BaIrGeO₆ (space group P312) / mBEEF (remark: not the ground state) / calculated energy band gap 0.00 eV
TiCoGe₂Si₂ (space group R3m) / SevenNet-l3i5 (machine-learned potential) / E_f -0.28 eV atom⁻¹
RuCu (space group P4/nmm) / DFT-PBEsol / bulk resistivity at room temperature 9.4 μΩ·cm
CsKNaLiTe₂ (space group Pmm2) / WC / formation energy referenced to the P4mm phases of CsKNa₂Te₂ and CsKLi₂Te₂ 19.43 meV atom⁻¹
Sr₂Mg₃O₅ (space group Immm) / SevenNet-l3i5+D3(BJ) (machine-learned potential) (remark: without LO-TO splitting) / highest optical phonon frequency at Γ 572 cm-1
Cu₂MnSiSe₄ (space group I4̄2m) / DFT (r2SCAN) (remark: without LO-TO splitting) / highest optical phonon frequency at Γ 400 cm-1
D022 vanadium trialuminide / HISS (remark: without LO-TO splitting) / highest optical phonon frequency at Γ 410 cm-1
SrAuCuSi2 (space group I-4m2), +0.8% uniaxial strain along [001] / PET-OMAD-S (machine-learned potential) (remark: without LO-TO splitting) / highest optical phonon frequency at Γ 361 cm-1
RhPtCu4 (space group P4/mmm) / DFT-PBEsol / E_f -0.01 eV atom⁻¹
PdSbAs (space group Pmn2₁), biaxially strained by +0.8% in the (001) plane / SevenNet-0 (machine-learned potential) (remark: doubtful: it relaxed to a cell whose proportions differ from the given one's by over 8%; without LO-TO splitting) / highest optical phonon frequency at Γ 185 cm-1
ScNiC₂ (space group P4/nmm) / PET-OMat-S (machine-learned potential) / V/N 10.3 Å3/atom
Zr2Ti2GeSi (space group P4mm), +2% biaxial strain in the (001) plane / hybrid DFT (HSE06) / DOS within ~0.2 eV of EF 0.611 states/eV per atom / ΔE vs. the undeformed cell 9.102 meV atom⁻¹ / average of the two in-plane principal stresses (tension taken as positive) 4.194 GPa
PbSi3 (space group C2/m) / PET-OMat-S (machine-learned potential) (remark: metallic, and in good metals electrons carry most of the heat; the lattice part leaves out scattering by electrons, so may be too high) / directionally averaged lattice thermal conductivity κL at 300 K 10.20 W/m-K / isotropic average of the lattice thermal conductivity tensor at 300 K in the absence of isotopic disorder 10.42 W/m-K
KNa₂BiO₄ (space group I4̄2m) / HLE17 / effective mass of electrons 0.92 m₀
Ca₃SiF₂ (space group Cmcm) / PET-MAD-S 1.6 (machine-learned potential) / lowest Γ-point phonon frequency excluding acoustic modes (imaginary reported as negative) 58.10 cm-1
LiCuHfBr₆ (space group R3), [11̄00], [0001] shear strain component = +2.25% / optB88-vdW / calculated direct gap Eg,dir 2.094 eV
Sn₄S₂TeSe (space group Pm) / PET-MAD-S 1.6 (machine-learned potential) (remark: doubtful: it includes the strain energy of another functional's geometry) / E_f -0.41 eV atom⁻¹
KRbNaBiF6 (space group F-43m) / TM / effective mass of electrons 1.24 m₀
MnCo2Al3 (space group P4/mmm) / AM05 / total magnetic moment per atom 0.30 μ_B/atom
NiZn₃ (space group I4/mmm) / r2SCAN+rVV10 / DOS within ~0.2 eV of EF 0.268 states/eV per atom / mean magnitude of the group velocity on the Fermi surface 8.272 10⁵ m/s
AuAgIn3Sn (space group Pmm2), at 1.5 GPa / HISS / DOS within ~0.2 eV of EF 0.268 states/eV per atom
monoclinic barium bismuth oxide (space group C2/m) / BLYP / calculated energy band gap 0.15 eV
NaIrS2 (space group P63/mmc) / DD-r2SCANH / calculated direct gap Eg,dir 1.908 eV
Ba₂ScTiO₆ (space group Fm3̄m) / PET-OMAD-S (machine-learned potential) (remark: without LO-TO splitting) / highest optical phonon frequency at Γ 713 cm-1